Simulation summary

With HSE06@PBE, we obtain for a sheet of MoSSe (remark: doubtful) an electron affinity of 3.12 eV.
Calculations on trigonal InGaAl₂O₆ [P3̄m1] with PBE+D2 yield a mean electron mass of 0.29 electron masses.